| Crystal | Symmetry | System | Method | Remark | Result |
|---|---|---|---|---|---|
| Al$_2$GeTe | I$\bar{4}$2d, tetragonal | - | perturbation theory (r2SCAN) | - | electronic relative permittivity ε$_{el}$ provided to AMSET 10.1 |
| Sr2Zr7O16 | R-3 | temperature: 300 | r2SCAN | - | maximum directional lattice thermal conductivity at 300 K from the Boltzmann transport equation with r2SCAN 6.69 W/mK; average LTC at 300 K excluding isotope scattering, from r2SCAN Boltzmann transport calculations 6.03 W/mK; τ$_{4ph}$⁻¹/τ$_{tot}$⁻¹ for heat-carrying modes (r2SCAN-BTE, T = 300 K) 4.0 %; phonon MFP at 50% of cumulative κ$_L$ at 300 K from the Boltzmann transport equation with r2SCAN 39.1 nm; r2SCAN-BTE κ$_l$ ∥ a at 300 K 5.67 W/mK; component of the lattice thermal conductivity tensor along b at 300 K (DFT-r2SCAN, BTE) 5.67 W/mK |
| ScZr$_2$N$_2$(105) surface | Immm, orthorhombic | - | r2SCAN | - | work function Φ 2.81 eV |
| ZnAlAsSe | R3m | - | r2SCAN's bands fitted to HSE06's (with spin-orbit coupling) | - | E$_g$ used (HSE06+SOC) 2.25 eV |
| Ca$_2$MnAs$_2$ | Ibam, orthorhombic | - | r2SCAN+rVV10 | without scattering by spins | r2SCAN-BTE κ$_l$ ∥ a at 300 K 3.51 W/mK; component of the lattice thermal conductivity tensor along b at 300 K (DFT-r2SCAN, BTE) 2.61 W/mK; lattice contribution to the c-axis thermal conductivity at 300 K from Boltzmann transport theory at the r2SCAN level 4.58 W/mK; average LTC at 300 K excluding isotope scattering, from r2SCAN Boltzmann transport calculations 3.58 W/mK; maximum directional lattice thermal conductivity at 300 K from the Boltzmann transport equation with r2SCAN 4.58 W/mK |
| CaZn$_2$P$_2$ | P$\bar{3}$m1, trigonal | temperature: 600, bands: hse06, carriers: holes, doping: 19 | strained cells' levels (r2SCAN, without spin-orbit coupling) | - | valence-band deformation potential 2.4 eV |
| In$_3$Se$_2$S$_2$(201) surface | C2/m, monoclinic | - | r2SCAN+rVV10 | - | work function Φ 4.16 eV |
| Zr$_3$Fe$_4$Ge$_4$ | Immm, orthorhombic | - | r2SCAN | - | bulk modulus 140 GPa |
| chalcopyrite MgSnAs2 | I-42d | - | derived from AMSET without the carriers' screening of phonons (r2SCAN's bands fitted to HSE06's, with spin-orbit coupling), and from the phonons' Boltzmann equation (r2SCAN) | - | p-type zT_max at 600 K with κ$_{lat}$ extrapolated from 300 K 0.181 |
| LuRhO$_3$ perovskite | - | - | HSE06 | - | average volume per atom 11.0 Å^3/atom |
| Sr3BiN | Pm-3m | (210) surface | r2SCAN+rVV10 | - | surface energy 0.97 J m-2 |
| CaAl$_2$Se$_4$ | Cccm, orthorhombic | - | HSE06, with r2SCAN's spin-orbit correction | - | calculated photodiode band gap 3.86 eV |
| K2Sb3Te6 | C2/m | - | r2SCAN+rVV10, from the Fermi surface | - | average plasma frequency ω$_p$ 2.00 eV |
| BaY$_2$PdO$_5$ | P4/mbm, tetragonal | - | HSE06 | - | calculated E$_g$^dir 4.06 eV |
| Y$_2$O$_2$(O$_2$) | C2/m, monoclinic | temperature: 300 | HSE06 | - | phonon thermal conductivity in the direction of highest conductivity at 300 K from HSE06 Boltzmann transport calculations 17.86 W/mK; κ$_L$,avg (300 K, isotopically pure, BTE, HSE06) 16.94 W/mK; 4ph share of the total scattering rate of heat-carrying phonons at 300 K (HSE06 phonon BTE) 3.3 %; phonon mean free path at 50% cumulative lattice thermal conductivity at 300 K (BTE, HSE06) 43.2 nm; lattice thermal conductivity along the a axis at 300 K from the Boltzmann transport equation with HSE06 17.56 W/mK; lattice contribution to the thermal conductivity along b at 300 K (Boltzmann transport, HSE06 hybrid functional) 17.82 W/mK |
| Sc$_4$Ni$_2$In$_5$(10$\bar{1}$) surface | P2/m, monoclinic | spin-paired calculation | r2SCAN | - | surface energy 1.09 J m-2 |